Calculated properties

[r2SCAN+rVV10] HNMe2 adsorbed on GaAs(100)-(2×2), ending in As-S pairs, molecular adsorption, coverage 0.78 nm⁻²: deformation energy of the surface = 0.57 eV, deformation energy of the adsorbate = 0.04 eV, interaction energy of the deformed adsorbate and surface = -1.67 eV, nonlocal dispersion term of the adsorption energy = -0.32 eV
[optB88-vdW//rev-vdW-DF2] reaction chd* → cyclo[CH2CHCHCHCHCH]* + H* on Ir(111) precovered with 1.9 (Cp) per nm², 1.61 nm² cell, chd: 1,3-cyclohexadiene (remark: the same calculation in rev-vdW-DF2 missed its lab check on clean surfaces' barriers; the layer has a lower arrangement that the search missed): activation barrier from the adsorbed reactant = 0.71 eV
[ωB97M-V/SMD//B3LYP-D4] first intermediate in the aqueous cleavage of the Si-O bond of Si(OH)3-OGe(OH)3 (a cluster model of SiGe's oxide) by H2F3⁻, 3 further explicit waters, etchant at 1 mol/L, associative path; at this point: adduct: Si-O Wiberg bond order (bond to the leaving group) = 0.51, intrinsic atomic orbital charge on the central Si = 1.91 e, intrinsic atomic orbital charge on the leaving O = -0.94 e, Si-F Wiberg bond order (new bond) = 0.49
[RPBE] Ru diffusion along the coincidence interface of Rh(111) with β-Si3N4(0001), lattices matched 25:3 by surface cells, in-plane rotation 30°, Si3N4 lattice strained to fit by 2% and 2% (remark: the same calculation in r2SCAN missed its lab check; an idealized interface; not relaxed in its magnetic state): segregation energy from its most stable site in bulk Rh (negative if bound) = -0.06 eV
[rev-vdW-DF2] reaction Cu(hfac)2(g) + 2 Al(C2H5)3(g) → CuAl2(s) + 3/2 CF3CHCHC(CF3)O(g) + 6 C2H4(g) + 5/2 CO(g) + H2(g) + 3 HF(g), hfac: hexafluoroacetylacetonate (remark: this method missed its lab check, putting depositions too far uphill): electronic reaction energy = 5.55 eV, reaction free energy with each gas at 1 bar (200 °C) = -3.04 eV, reaction free energy with each gas at 1 bar (300 °C) = -4.66 eV, reaction free energy with each gas at 1 bar (400 °C) = -6.26 eV
[rev-vdW-DF2] α-cristobalite SiO2(101) slab bearing 4.9 single silanols (≡Si-OH) per square nanometer of surface, band of the bend of OH bonded to Zr (2 modes per cell) at the reacting site before the step Zr-O-H* + Hf(NMe2)4 → Zr-O-Hf(NMe2)3* + HNMe2 (earlier: ZrCl4 binds at O-H and loses Cl as HCl, then H2O replaces the grafted group's Cl with OH, releasing HCl (three times)), 1.6 nm² per periodic cell (remark: not checked against measurements; less sure, as it couples to atoms that were held): infrared intensity (per cell, field normal to the surface) = 4.2 km/mol
[r2SCAN ΔSCF on r2SCAN+rVV10 geometries] pristine p(2×2)-reconstructed Ge(100) with buckled dimers, Cl atom (bonded to Ge of the surface) of reacted PCl3 (split into Cl2P (on Ge) and Cl (on Ge)), θ = 0.78 nm⁻² (remark: not checked against measurements; other products may be lower): core-level Cl 2p3/2 binding-energy shift (relative to Cl bonded to P in gaseous PCl3) = -3.29 eV, initial-state part of the Cl 2p3/2 shift (relative to Cl bonded to P in gaseous PCl3) = -1.23 eV, final-state (screening) part of the Cl 2p3/2 shift (relative to Cl bonded to P in gaseous PCl3) = -2.06 eV
[DD-r2SCAN] cubic Y2O3 (Ia-3), Ca on Y's site next to Hf on Y's site, in its lowest form at each charge (remark: not checked against measurements): lowest principal value of the elastic dipole (positive if it expands the crystal) (charge 0) = -7.6 eV, middle principal value of the elastic dipole (positive if it expands the crystal) (charge 0) = -6.1 eV, highest principal value of the elastic dipole (positive if it expands the crystal) (charge 0) = -4.1 eV
[G0W0@ωB97X-D3(BJ)//ωB97X-D3(BJ)] gaseous NiCl2(OMe2), name: dichloro(dimethyl ether)nickel (remark: not checked against measurements): binding energy of occupied level 1 (counted from the highest, with levels of like energy grouped) = 10.4 eV, binding energy of occupied level 2 (counted from the highest, with levels of like energy grouped) = 10.7 eV, binding energy of occupied level 3 (counted from the highest, with levels of like energy grouped) = 10.9 eV, binding energy of occupied level 4 (counted from the highest, with levels of like energy grouped) = 10.9 eV, binding energy of occupied level 5 (counted from the highest, with levels of like energy grouped) = 10.9 eV, binding energy of occupied level 6 (counted from the highest, with levels of like energy grouped) = 11.3 eV
[HSE06 ΔSCF on r2SCAN+rVV10 geometries] Si(100)-(2×1) with the dangling bond of every dimer atom saturated by one Cl, C atom (in CH3; bonded to 3 H, and to Si of the surface) of reacted ZnMe2 (split into CH3ClZn (with Cl from the slab, with no bond to the surface) and CH3 (on Si)), θ = 0.85 nm⁻² (remark: not checked against measurements; other products may be lower): core-level C 1s binding-energy shift (relative to C bonded to 3 H and Zn in gaseous ZnMe2) = -0.26 eV
[DFT-r2SCAN] rock-salt GaN co-doped with 4.17 at.% Mg and 4.17 at.% Sn (cation basis), zero stress, one Ga44Mg2Sn2N48 special quasirandom structure (SQS) (remark: not checked against measurements): lattice constant a = 4.241 Å
[HSE06 ΔSCF on r2SCAN geometries] non-crystalline In2O3, In atom (neighbours O at 2.12, 2.12, 2.14, 2.17, 2.27 and 2.33 Å; nearest metal In at 3.10 Å), undefected host, quenched structure no. 5 (remark: not checked against measurements; a learned potential made the glass): core-level In 3d binding-energy shift (relative to its element's mean in the defect-free film) = -0.11 eV